DFT results

YCoGe2 (No. 63), averaged over orientations, single crystal with fully diffuse surfaces
functional: PBEsol + a Boltzmann size-effect model
remark: not checked against measurements; its bulk resistivity comes from a calculation that missed its lab check
line resistivity at 295 K (5 nm CD, aspect ratio 1): 70.0 micro-ohm cm
line resistivity at 295 K (10 nm CD, aspect ratio 1): 49.4 micro-ohm cm
line resistivity at 295 K (20 nm CD, aspect ratio 1): 39.3 micro-ohm cm
line resistivity at 295 K (50 nm CD, aspect ratio 1): 33.7 micro-ohm cm

Ca2Pt2Cd (No. 71), averaged over orientations, single crystal with fully diffuse surfaces
functional: r2SCAN + spin-orbit coupling + a Boltzmann size-effect model
remark: not checked against measurements; its bulk resistivity comes from a calculation that missed its lab check
line resistivity at 295 K (5 nm CD, aspect ratio 1): 47.5 micro-ohm cm
line resistivity at 295 K (10 nm CD, aspect ratio 1): 29.9 micro-ohm cm
line resistivity at 295 K (20 nm CD, aspect ratio 1): 21.0 micro-ohm cm
line resistivity at 295 K (50 nm CD, aspect ratio 1): 15.7 micro-ohm cm

Nb3B4 (No. 71), (001) top surface, current in that plane and perpendicular to [100], single crystal with fully diffuse surfaces
functional: r2SCAN + a Boltzmann size-effect model
remark: not checked against measurements; its bulk resistivity comes from a calculation that missed its lab check
line resistivity at 295 K (5 nm CD, aspect ratio 1): 35.3 micro-ohm cm
line resistivity at 295 K (10 nm CD, aspect ratio 1): 22.6 micro-ohm cm
line resistivity at 295 K (20 nm CD, aspect ratio 1): 16.1 micro-ohm cm